Compound  Case  Theory  Remark  Vertical transition level relative to the valence band maximum of GaAs, q = +1 → 0 [eV]  Relaxation energy after the vertical transition from charge +1 to 0 [eV]  Vertical transition level relative to the valence band maximum of GaAs, q = 0 → +1 [eV]  Relaxation energy after the vertical transition from charge 0 to +1 [eV]  ΔQ = (Σ mi ΔR_i²)^½ between charge states +1 and 0 [amu^½ Å]
interstitial H near the interface of pseudomorphic Al0.25Ga0.75As on GaAs(001)  5.6 Å into the Al0.25Ga0.75As from interface 1, bonded to 1 As + 1 Ga at charge +1, bonded to 1 Al at charge -1  HSE06 hybrid DFT  one site in one model; a metastable level; this method missed its lab check  1.42  0.23  0.83  0.36  2.7